Compound & Space group & Case & Theory & Result \\
\hline
WMoO6 & Amm2, orthorhombic & - & DFT-HSE06 & calculated bandgap 1.1 eV \\
Ta2O5 & Pbam, orthorhombic & As_O (site 1 of 3), site fraction 1/20 & MACE-MPA-0 (machine-learned potential) & ΔE_sub 5.5 eV \\
PrRu3C2 & P6/mmm, hexagonal & - & CHGNet 0.3.0 (machine-learned potential) & volume 13 Å3/atom \\
HfZr2Ti2N5 & Immm & - & PET-MAD-S 1.6 (machine-learned potential) & volume 11 Å3/atom \\